First-principles data

Task: estimate the r²SCAN on HSE06 geometries result for Zr replacing Al complexed with Ge replacing Al in aluminum nitride (charge +1, spin 1/2, about Cs symmetry, nucleus: Al with 4 N at 1.87 to 1.93 Å, 3.0 Å from the atom with the most spin) (remark: this charge is never the stable one).
Answer: ²⁷Al nuclear quadrupole coupling constant (NQCC) -3.43 MHz and N↑ − N↓ in the atom's Voronoi cell 0.009 electrons

Q: What does HSE06 give for Os replacing Al in corundum (alumina) (charge -2, spin 1/2, about C1 symmetry, nucleus: Al with 6 O at 1.74 to 2.05 Å, 3.53 Å from the atom with the most spin) (remark: this charge is never the stable one)?
A: The ²⁷Al nuclear quadrupole coupling constant (NQCC) is -10.4 MHz, the electric field gradient asymmetry parameter is 0.33, the N↑ − N↓ in the atom's Voronoi cell is 0.001 electrons, the s-orbital spin population in the atom's PAW sphere is 0.001 electrons and the p-orbital spin population in the atom's PAW sphere is 0.001 electrons.